First-principles data

Within DFT-PBE, Co2Ir (P3m1, #156) (at 3 GPa) is found to have a density of states within about 0.4 eV of the Fermi level of 1.150 states/eV per atom and a largest spin moment on one atom of 1.705 μB.
Within DFT-PBE, pyrite-type IrO2 (remark: doubtful) is found to have a density of states within about 0.4 eV of the Fermi level of 0.614 states/eV per atom.
In the lab, unstrained HgCr2S4 (Fd-3m) shows an ordered moment of 2.71 μB (for Cr, 4.2 K). Within DFT-PBEsol, HgCr2S4 (Fd-3m) (-2% uniaxial strain along [001]) is found to have a density of states within about 0.4 eV of the Fermi level of 0.093 states/eV per atom, a spin polarisation near the Fermi level of 39.55 %, a largest spin moment on one atom of 2.647 μB, an energy relative to the unstrained cell of 1.401 meV/atom and a uniaxial stress, positive in tension of -1.173 GPa.
Within DFT-PBE, In2NAs (P3m1, #156) is found to have a density of states within about 0.4 eV of the Fermi level of 0.154 states/eV per atom.
NbTaV2O8 (C2/m, #12) was studied in DFT-PBE, where its density of states within about 0.4 eV of the Fermi level equals 0.517 states/eV per atom, its spin polarisation near the Fermi level equals 87.51 % and its largest spin moment on one atom equals 1.678 μB.
Within optB88-vdW, CdS (P-6m2, #187) (remark: doubtful) is found to have a density of states within about 0.4 eV of the Fermi level of 0.199 states/eV per atom.
Within DFT (LDA), RbW2O6 (Fd-3m) (+1.6% biaxial strain in the (001) plane) (remark: doubtful: the average over energy may be far from the value at the Fermi level itself, and can even change the other way) is found to have a density of states within about 0.4 eV of the Fermi level of 0.501 states/eV per atom.
stage-1 RbC8 (+1.2% uniaxial strain along [010]) was studied in revPBE (remark: doubtful), where its density of states within about 0.4 eV of the Fermi level equals 0.182 states/eV per atom.
GaIn6P5As2 (I4mm, #107) (+0.8% biaxial strain in the (001) plane) was studied in DFT (r2SCAN) (remark: doubtful: the average over energy may be far from the value at the Fermi level itself, and can even change the other way), where its density of states within about 0.4 eV of the Fermi level equals 0.415 states/eV per atom.
Within DFT-PBE, NbIr2RuO8 (Cmm2, #35) (+1.6% uniaxial strain along [001]) is found to have a density of states within about 0.4 eV of the Fermi level of 0.424 states/eV per atom, a spin polarisation near the Fermi level of -3.18 %, a largest spin moment on one atom of 0.389 μB, an energy relative to the unstrained cell of 2.283 meV/atom and a uniaxial stress, positive in tension of 4.334 GPa.
Within vdW-DF-C09, W3NbS8 (Pmm2, #25) (+1% biaxial strain in the (010) plane, other dimensions held) (remark: doubtful) is found to have a density of states within about 0.4 eV of the Fermi level of 0.227 states/eV per atom.
alpha-AlTi3C2 (+1.5% biaxial strain in the (0001) plane) was studied in vdW-DF-cx, where its density of states within about 0.4 eV of the Fermi level equals 0.318 states/eV per atom.